{"formula": "bare TiN(100) surface", "case": "bis(ethylcyclopentadienyl)manganese adsorbed, 1.16 nm² cell", "xc": "transition-state theory on rev-vdW-DF2//r2SCAN+rVV10", "remark": "not checked against measurements; crowded by its periodic images; the adsorbed molecule has a nearly broken bond; the gas's spin state is unsure", "Ea(molecular desorption, 250 °C) in the Arrhenius rate law [eV]": 1.68, "log10[k_des,mol (s⁻¹)] at 150 °C": 0.1, "log10[k_des,mol (s⁻¹)] at 250 °C": 4.0, "log10[k_des,mol (s⁻¹)] at 350 °C": 6.5, "log10[k_des,mol (s⁻¹)] at 450 °C": 8.4}
{"formula": "aminated (001) facet of monoclinic HfO2 with bridge sites occupied by NH2 at 3.8 groups/nm² and OH at 3.8 groups/nm²", "case": "reaction O-H* + MoOCl4 → O-MoOCl3* + HCl, 1.06 nm² cell", "xc": "r2SCAN+rVV10", "remark": "not checked against measurements; the slab has a lower form", "ΔE_rxn (separated reactants → separated products) [eV]": -0.33}